Computed values

- PtGeS (Pca2$_1$), start: r²SCAN: G₀W₀@r2SCAN energy of the minimum direct gap above E$_g$ in r²SCAN-based G₀W₀ 0.59 eV
- Al2GeS (I-42d), start: r²SCAN: G₀W₀@r2SCAN energy of the minimum direct gap above E$_g$ in r²SCAN-based G₀W₀ 0.40 eV
- Mg$_2$GeSiN$_4$ (Pmn2$_1$), start: r²SCAN: G₀W₀@r2SCAN energy of the minimum direct gap above E$_g$ in r²SCAN-based G₀W₀ 0.00 eV